Simulation summary

Formula; Space group; Method; Remark; Result
AsSeS; P21; r2SCAN with spin–orbit coupling; The undoped crystal's own electrons and holes change the coefficient by 10 μV/K or more up to 10¹⁸ per cm³ at 900 K, and the second set's often at heavier doping and lower temperature too. Those values hang on the gap, and on giving electrons and holes the same relaxation time. r2SCAN usually makes a gap too narrow. HSE06 gives these bands a gap of 1.90 eV; intrinsic Seebeck coefficient at 900 K with DOS scattering 145 uV/K
chalcopyrite cadmium germanium diarsenide; -; HSE06 with spin–orbit coupling; -; "intrinsic Seebeck coefficient at 300 K with DOS scattering -873 uV/K; intrinsic Seebeck coefficient at 600 K with DOS scattering -442 uV/K; intrinsic Seebeck coefficient at 900 K with DOS scattering -286 uV/K"